Calculated properties

DFT-PBEsol run on LiCuSO₄ (No. 82) finished: Hill shear modulus = 14.51 GPa, VRH-averaged elastic modulus E = 40.02 GPa, C11 = 67.91 GPa, C12 = 39.08 GPa, C13 = 55.21 GPa
SevenNet-0 (machine-learned potential) run on ScCuSe₂ (No. 166) finished: Hill shear modulus = 8.91 GPa, VRH-averaged elastic modulus E = 25.31 GPa, C11 = 62.08 GPa, C12 = 28.16 GPa, C13 = 45.02 GPa, C33 = 188.0 GPa
PET-OMat-S (machine-learned potential) run on Mg₄PtPdGe₂ (No. 187) finished: Hill shear modulus = 43.64 GPa, VRH-averaged elastic modulus E = 111.2 GPa, C11 = 165.6 GPa, C12 = 84.98 GPa, C13 = 32.38 GPa, C33 = 128.8 GPa
PET-OMat-S (machine-learned potential) run on Al₄Fe₂IrRh (No. 123) finished: Hill shear modulus = 103.5 GPa, VRH-averaged elastic modulus E = 263.4 GPa, C11 = 336.1 GPa, C12 = 110.4 GPa, C13 = 132.1 GPa, C33 = 315.0 GPa
PET-OMAD-S (machine-learned potential) run on Sn₅C₂Ge₃ (No. 160) finished: Hill shear modulus = 28.63 GPa, VRH-averaged elastic modulus E = 75.25 GPa, C11 = 104.6 GPa, C12 = 42.72 GPa, C13 = 44.89 GPa, C33 = 138.6 GPa
PET-OMat-S (machine-learned potential) run on Fe₄Pt₅Ni (No. 123) finished: Hill shear modulus = 84.96 GPa, VRH-averaged elastic modulus E = 220.5 GPa, C11 = 323.2 GPa, C12 = 60.66 GPa, C13 = 148.3 GPa, C33 = 281.6 GPa
PET-OMat-S (machine-learned potential) run on Sn₂Pb₃Se₂Te₃ (No. 166) finished: Hill shear modulus = 20.89 GPa, VRH-averaged elastic modulus E = 53.84 GPa, C11 = 69.49 GPa, C12 = 23.83 GPa, C13 = 34.73 GPa, C33 = 56.77 GPa
MACE-MPA-0 (machine-learned potential) run on CdHg₂ZnTe₄ (No. 160) finished: Hill shear modulus = 14.17 GPa, VRH-averaged elastic modulus E = 37.60 GPa, C11 = 58.85 GPa, C12 = 26.65 GPa, C13 = 22.05 GPa, C33 = 66.85 GPa